tetragonal TiFeCo$_{4}$Ge$_{2}$ (space group I4$_{1}$/amd, #141) | r2SCAN | largest atom-resolved magnetic moment 3.11 μ_B | net magnetization 0.98 T | magnitude of the spin polarisation of the Fermi-level density of states 100 % | ferromagnetic stabilization energy relative to the lowest competing magnetic order 109 meV per magnetic atom
hexagonal Mn$_{3}$Fe$_{3}$GaSiB (space group P-6, #174) | r2SCAN | largest atom-resolved magnetic moment 3.01 μ_B | net magnetization 1.74 T | magnitude of the spin polarisation of the Fermi-level density of states 27 % | ferromagnetic stabilization energy relative to the lowest competing magnetic order 31 meV per magnetic atom
TaMnCo6 (space group Fm-3m) | r2SCAN | largest atom-resolved magnetic moment 3.59 μ_B | net magnetization 1.41 T | magnitude of the spin polarisation of the Fermi-level density of states 64 % | ferromagnetic stabilization energy relative to the lowest competing magnetic order 50 meV per magnetic atom
Mn4Al3Si5 (space group P2) | r2SCAN | largest atom-resolved magnetic moment 1.75 μ_B | net magnetization 0.00 T | magnitude of the spin polarisation of the Fermi-level density of states 0.00 %